When the (Ti<sub>Si</sub>–Sc<sub>Si</sub>) defect complex in 4H-SiC (4H structure, charge state -1, at the silicon site coordinated by 4 carbon atoms at 1.88 to 1.89 Å) is calculated with r²SCAN (remark: such values missed their lab check), the initial-state C 1s binding-energy shift from the perfect crystal (one atom 1.3 Å from the defect's centre) is -1.33 eV, the initial-state C 1s binding-energy shift from the perfect crystal (one atom 2.5 Å from the defect's centre, the lower in value of 2 sorts there) is -0.75 eV, the initial-state C 1s binding-energy shift from the perfect crystal (one atom 2.5 Å from the defect's centre, the higher in value of 2 sorts there) is -0.69 eV, the initial-state C 1s binding-energy shift from the perfect crystal (one atom 2.6 Å from the defect's centre, the lower in value of 2 sorts there) is -1.32 eV, the initial-state C 1s binding-energy shift from the perfect crystal (one atom 2.6 Å from the defect's centre, the higher in value of 2 sorts there) is -1.22 eV and the initial-state Si 2p binding-energy shift from the perfect crystal (one atom 2.7 Å from the defect's centre, the lower in value of 2 sorts there) is -0.53 eV.